Within r2SCAN with HSE06 band edges, a boron-for-nitrogen substitution in orthorhombic Ta₃N₅ (Wyckoff 4c, CN = 4 (Ta), d_avg = 2.14 Å) is found to have a trap level E_t − E_v (5+/2+) of 1.71 eV, a trap depth E_c − E_t (5+/2+) of 0.56 eV, a trap level E_t − E_v (2+/0) of 1.99 eV and a trap depth E_c − E_t (2+/0) of 0.28 eV.